First-principles data

- wurtzite SiGe, under 1 GPa pressure: HSE06 hybrid DFT calculated smallest valence-to-conduction band gap at the same k-point 1.107 eV
- Pt2CdGa2 (P-3m1): r2SCAN meta-GGA (remark: without LO-TO splitting) ω_max(Γ) 217 cm⁻¹
- Ta2GeSi3 (P4mm): r2SCAN+SOC formation energy from the elements -0.30 eV/atom
- CsMg4PAs2 (P4/mmm), -1% biaxial strain in the (100) plane: DFT-LDA cell volume per atom 24.3 Å³/atom
- Pb3Sn2S4Se (R3m), -0.8% biaxial strain in the (0001) plane: GGA-PBEsol cell volume per atom 25.1 Å³/atom
- TaMo8 (I4/mmm), +0.75% shear deformation between [001] and [100]: GGA-PBEsol (remark: without LO-TO splitting) ω_max(Γ) 275 cm⁻¹
- HfAu (P4/mmm): PBEsol+SOC density of electronic states g(E) within roughly 0.2 eV on either side of the Fermi level 0.984 states/eV per atom, mean Fermi speed 5.453 10⁵ m/s
- FeRhAl2 (P4/mmm): r2SCAN meta-GGA lowest ω_opt(Γ) (< 0 if imaginary) 179.4 cm⁻¹
- TaSi5C6 (P3m1): DFT-LDA density of electronic states g(E) within roughly 0.4 eV on either side of the Fermi level 0.214 states/eV per atom
- Pt2Co5NiGe4 (Fmm2): r2SCAN meta-GGA (remark: doubtful) cell volume per atom 13.1 Å³/atom
- CdZn3O4 (P-4m2): MACE-MPA-0 (machine-learned potential) lowest ω_opt(Γ) (< 0 if imaginary) 66.23 cm⁻¹
- BaPt2As2 (I4/mmm): GGA-PBEsol (remark: without LO-TO splitting) ω_max(Γ) 198 cm⁻¹
- NaAsF6 (R-3): WC cell volume per atom 13.1 Å³/atom
- TaCo2Al (Fm-3m), -1.5% uniaxial strain along [110]: SevenNet-0 (machine-learned potential) E_strain -0.400 meV atom⁻¹, uniaxial tensile stress (negative in compression) 0.016 GPa
- HfZr2 (P6/mmm), biaxially strained by -0.5% in the (0001) plane: AM05 (remark: without LO-TO splitting) ω_max(Γ) 171 cm⁻¹
- YTi3Al8 (R3m): MACE-MPA-0 (machine-learned potential) (remark: without LO-TO splitting) ω_max(Γ) 463 cm⁻¹
- ZrTiAu2Al2 (C2/m): r2SCAN+SOC cell volume per atom 17.3 Å³/atom
- LaScAl2 (Fm-3m): r2SCAN meta-GGA cell volume per atom 23.3 Å³/atom
- AlB2-type WB2: GGA-PBEsol density of electronic states g(E) within roughly 0.4 eV on either side of the Fermi level 0.428 states/eV per atom
- Ca2MgNAs (P4/mmm): MS1 cell volume per atom 19.6 Å³/atom
- KTlSe3 (Cmc21): TPSS calculated band gap 0.47 eV
- Hf2Mo (I4/mmm): HSE06 hybrid DFT density of electronic states g(E) within roughly 0.2 eV on either side of the Fermi level 0.990 states/eV per atom, mean Fermi speed 4.180 10⁵ m/s
- Ba2IrNiO6 (Fm-3m): HSE06 hybrid DFT calculated band gap 1.71 eV
- TiTaCuC (R3m): GGA-PBEsol cell volume per atom 13.1 Å³/atom